First-principles data

Compound, Space group, Functional, Result
TiRu2O6, "P2_1/c, monoclinic", DFT (r2SCAN), density 6.07 g/cm^3; formation energy with respect to competing phases 32 meV per atom; atomisation energy per atom 5.69 eV atom⁻¹; DOS at the Fermi level 0.23 per eV per atom
La2MgPtSe5, "P2_1/c, monoclinic", r²SCAN+rVV10, density 6.77 g/cm^3; formation energy with respect to competing phases 68 meV per atom; atomisation energy per atom 4.98 eV atom⁻¹